Computed values

[PBEsol, on the structure from r2SCAN] GGG (Gd₃Ga₅O₁₂): electronic permittivity in PBEsol = 4.38